compound, space group, system, theory, remark, "E − E(R3 order, 50% unlike pairs) [meV per atom]"
ordered In0.5Al1.5O3, "R-3, No. 148", "12% unlike-species pairs, R3 ordering", DFT (PBE), doubtful: it includes the strain energy of another functional's geometry, 0.663